Calculated properties

When InScY (Pnma, no. 62) (spin-unpolarized) is calculated with r2SCAN meta-GGA, the density is 5.20 g/cm³, the cohesive energy is 3.97 eV/atom and the states at Fermi level is 1.00 per eV per atom.
When HT-CuCN (R3m) is calculated with r2SCAN meta-GGA, the density is 3.05 g/cm³, the energy above competing phases is 361 meV/atom and the cohesive energy is 5.08 eV/atom. Experimentally, CuCN (monoclinic) has a density of 2.92 g/cm³.
We ran r²SCAN+rVV10 on W2Te3Se (Pmn21, no. 31) and found that its density is 9.14 g/cm³, its energy above competing phases is 53 meV/atom, its cohesive energy is 4.69 eV/atom and its states at Fermi level is 0.10 per eV per atom.
We ran r2SCAN meta-GGA on RuAgSrBaO5 (Pmmm, no. 47) and found that its density is 6.43 g/cm³, its energy above competing phases is 87 meV/atom and its cohesive energy is 4.89 eV/atom.
We ran r2SCAN meta-GGA on SnFe2S4 (I4, no. 79) and found that its density is 3.74 g/cm³, its energy above competing phases is 56 meV/atom and its cohesive energy is 3.96 eV/atom. In the lab, SnFe2S4 (distorted inverse spinel, I41/a) shows a density of 4.32 g/cm³ (single crystal, X-ray density, X-ray diffraction).
We ran DFT (PBE) on Gd2NaCF3 (R3m, no. 160) and found that its density is 6.09 g/cm³, its energy above competing phases is 50 meV/atom and its cohesive energy is 5.23 eV/atom.
When Ti4Na3F18 (R-3, no. 148) is calculated with r2SCAN meta-GGA, the density is 2.29 g/cm³, the energy above competing phases is 35 meV/atom and the cohesive energy is 5.02 eV/atom.
We ran r²SCAN+rVV10 on plumbous iodide (R-3, no. 148) and found that its density is 5.82 g/cm³, its energy above competing phases is 39 meV/atom and its cohesive energy is 2.70 eV/atom. Experiment gives PbI2 (P-3m1) a cohesive energy of 1.97 eV per atom. Experiment gives PbI2 (hexagonal (brucite type), P-3m1) a density of 6.16 g/cm³.
We ran r²SCAN+rVV10 on Y3O3ICl2 (C2/m, no. 12) and found that its density is 4.46 g/cm³, its energy above competing phases is 24 meV/atom and its cohesive energy is 6.18 eV/atom.
We ran r²SCAN+U+rVV10 on WCrRa2O6 (I4/mmm, no. 139) and found that its density is 9.73 g/cm³.
We ran r²SCAN+U on iron monoxide (P-62m, no. 189) and found that its density is 5.84 g/cm³ and its energy above competing phases is 112 meV/atom. Measurements on FeO (cubic, Fm-3m) find a density of 6 g/cm³ (298 K).
When VTl2RbO4 (P21/m, no. 11) is calculated with r²SCAN+rVV10, the density is 6.54 g/cm³ and the cohesive energy is 4.66 eV/atom.
We ran DFT (PBE) on Pd3Mn4CaO12 (Im-3, no. 204) and found that its density is 6.39 g/cm³ and its cohesive energy is 4.69 eV/atom.
When CuNaTe (P-43m, no. 215) is calculated with r2SCAN meta-GGA, the density is 4.37 g/cm³, the energy above competing phases is 236 meV/atom and the cohesive energy is 2.79 eV/atom.
When MgMn2Ni3Sb3 (Imm2) is calculated with r2SCAN meta-GGA, the density is 7.14 g/cm³, the energy above competing phases is 11 meV/atom, the cohesive energy is 3.70 eV/atom and the states at Fermi level is 0.37 per eV per atom.
We ran r²SCAN+rVV10 on LiAgO2 (C2/m) and found that its density is 5.75 g/cm³, its energy above competing phases is 35 meV/atom and its cohesive energy is 3.51 eV/atom.